Simulation summary

HF-modified (5.2 nm⁻²) reconstructed a-InGaZnO$_{4}$ surface with OH, recoil ejection of F from the surface, 1.16 nm² slab at 0 K, F launched at 6.383 eV along the outward normal from 0.69 Å below the top atom, 1 bond to substrate Zn, single run / r2SCAN molecular dynamics (remark: the fragment may still share charge with the slab where its flight was stopped; a learned potential made the glass) / outward z-displacement of F at time 6.78 fs 0.54 Å / outward z-displacement of F at time 13.95 fs 1.08 Å / outward z-displacement of F at time 20.32 fs 1.52 Å / outward z-displacement of F at time 28.45 fs 2.06 Å / outward z-displacement of F at time 37.25 fs 2.58 Å / outward z-displacement of F at time 46.25 fs 3.06 Å